Computed values

formula & space group & theory & formation energy per atom [eV/atom] & measured \\
\hline
Fe$_2$Rh$_3$Si & R$\bar{3}$m & r²SCAN & -0.45 & - \\
Sr$_2$ScO$_3$Cl & C2/m & r2SCAN+rVV10 & -3.33 & - \\
MoNi$_4$P & C2/m & r²SCAN & -0.24 & - \\
tetragonal ScLaN2 & P4/nmm, No. 129 & r²SCAN & -1.70 & - \\
WMo2N & Pmma & r²SCAN & -0.19 & - \\
NaCo(CO3)2 & R-3 & r2SCAN+U & -1.58 & - \\
Cs$_2$BeMoO$_4$ & I$\bar{4}$ & r²SCAN & -1.96 & - \\
SnS$_3$ & P1 & r2SCAN+rVV10 & -0.38 & - \\
Y$_2$WN$_4$ & P2$_1$/c & r²SCAN & -1.44 & - \\
alpha-PbO2-type GeO$_2$ & - & HSE & -1.66 & GeO2 (phase not stated): formation enthalpy -554.8 kJ/mol (298 K) \\
PdTe$_4$ & C2/c & r2SCAN+rVV10 & -0.05 & - \\
SrY$_2$BiSe$_6$ & P1 & r²SCAN & -1.67 & - \\